PBEsol+U predicts that Mg3VO4 (P2/c) has a magnetic moment per atom of 0.00 Bohr magnetons per atom.